- rhombohedral SrMgPt₄Sn₂ [R3̄m], +1.5% uniaxial strain along [0001]: PBEsol electronic DOS in a window of about ±0.2 eV centered on the Fermi energy 0.351 states/eV per atom
- rhombohedral yttrium oxychloride: HSE06+D3 calculated energy band gap 5.86 eV
- Y4N3 [R-3m], at 8 GPa: PBEsol electronic DOS in a window of about ±0.2 eV centered on the Fermi energy 0.218 states/eV per atom
- Cr4Mn2CAs [P-3m1]: HISS calculated energy band gap 0.00 eV
- orthorhombic gadolinium oxyfluoride [Cmme]: PET-OMat-S (machine-learned potential) cell volume per atom 12.6 Å³ per atom
- MgLaYAl [P4/nmm]: PBEsol electronic DOS in a window of about ±0.4 eV centered on the Fermi energy 0.801 states/eV per atom, relative energy vs. F4̄3m ordering 21.34 meV per atom
- Na2InBiBr6 [R3]: MACE-MPA-0 (machine-learned potential) G_Hill 4.91 GPa, Young's modulus E in the Hill approximation 13.27 GPa, elastic stiffness constant C11 21.96 GPa, elastic stiffness constant C12 12.49 GPa, elastic stiffness constant C13 11.57 GPa, elastic stiffness constant C33 19.10 GPa
- monoclinic GaIn₃N₂Sb₂ [Pm]: rev-vdW-DF2 formation enthalpy 0.03 eV per atom
- orthorhombic Ti₅Nb [Amm2]: PBEsol cell volume per atom 16.8 Å³ per atom
- rhombohedral Sc₄CoCu₂Ga [R3̄m], +2.4% biaxial strain in the (10-10) plane, other dimensions held: HSE06 electronic DOS in a window of about ±0.2 eV centered on the Fermi energy 0.503 states/eV per atom, strain energy E_s 12.81 meV per atom, average in-plane normal stress (+ tensile, − compressive) 4.723 GPa
- monoclinic LaAu₂GaO₄ [C2/m]: optPBE-vdW (remark: doubtful) m_h* (harmonic average over directions) 0.724 m_e
- orthorhombic sodium thioarsenate [Pmn2₁]: PET-MAD-S 1.6 (machine-learned potential) (remark: without LO-TO splitting) top zone-centre optical mode 414 cm^-1
- trigonal RuCo₆Ag₃ [P3m1], +1.2% uniaxial strain along [1-100]: PBEsol a-axis length 2.650 angstrom, c-axis lattice parameter 21.13 angstrom, crystallographic density D_x 10.14 g/cm³, mean NN distance 2.476 angstrom, shortest Co–X distance (X in the first shell) 2.366 angstrom, longest center-to-vertex distance in the Co coordination polyhedron 2.741 angstrom
- monoclinic NbWCoAl₆ [P2]: vdW-DF2 electronic DOS in a window of about ±0.2 eV centered on the Fermi energy 0.516 states/eV per atom
- trigonal ZrMo₂Si₃C₆ [P3m1]: HSE06 calculated energy band gap 0.00 eV
- PdPt4 [C2/m], at 12 GPa: r2SCAN electronic DOS in a window of about ±0.2 eV centered on the Fermi energy 1.693 states/eV per atom
- rhombohedral Pb₂SbTaO₆ [R3̄], at 6 GPa: GW (G0W0 from PBEsol) calculated energy band gap 1.24 eV
- SnSi5N8 [Pm], +6.75% shear strain between [010] and [001]: GW (G0W0 from r²SCAN) optical absorption threshold at 10 per micron 6.096 eV, reflectance (589 nm) 10.79 %, refractive index n (λ = 589 nm) 1.979, optical extinction coefficient at a wavelength of 589 nm 0.000, refractive index n (λ = 193 nm) 2.379, optical extinction coefficient at a wavelength of 193 nm 0.212
- trigonal La₃Y₂LuO₉ [P3m1], -2.25% biaxial strain in the (10-10) plane: PBEsol (remark: doubtful) m_h* (harmonic average over directions) 3.566 m_e
- hexagonal TiPtSi [P6̄2m]: optPBE-vdW G_Hill 85.79 GPa, Young's modulus E in the Hill approximation 222.2 GPa, ΔE relative to Pnma 40.77 meV per atom, Voigt-Reuss-Hill Poisson ratio ν_VRH 0.295, longitudinal sound velocity v_l (polycrystalline) 5.469 km s⁻¹, v_t (polycrystal) 2.950 km s⁻¹
- SrSnSe2 [P4/mmm]: r2SCAN bulk modulus K 49 GPa
- orthorhombic VSn₂TaO₈ [Immm]: HSEsol net magnetization 0.17 μB/atom
- EuAu [Cmcm], +1.6% biaxial strain in the (001) plane, other dimensions held: PBEsol net magnetization 3.56 μB/atom
- tetragonal Ba₄SnBr₁₀ [I4/m]: PET-MAD-S 1.6 (machine-learned potential) cell volume per atom 36.8 Å³ per atom